| compound | symmetry | system | functional | surface energy per unit area [J m⁻²] |
|---|---|---|---|---|
| trigonal BaLa12Mn3Al4S28 (10-11) surface | P3, trigonal | - | DFT-r2SCAN | 0.54 |
| tetragonal Sr12Ga4Al10O32Te (100) surface | I-4, tetragonal | - | DFT-r2SCAN | 1.00 |
| tetragonal BaAg2SiS4 (211) surface | I-42m, tetragonal | - | r2SCAN+rVV10 | 0.65 |
| Y2C electride | R-3m | (10-17) surface | r2SCAN+rVV10 | 1.17 |
| tetragonal barium bismuth telluride (Ba4Bi2Te) | I-42d, tetragonal | (100) facet | r2SCAN+rVV10 | 0.59 |
| orthorhombic intermetallic NiPd4Pt8Al (001) surface | Amm2, orthorhombic | - | DFT-r2SCAN | 1.83 |
| Mg2Zr3N5 | Immm | (015) surface | DFT-PBEsol | 1.39 |
| orthorhombic Y3Ge5Br (010) surface | Cmcm, orthorhombic | - | r2SCAN+rVV10 | 0.24 |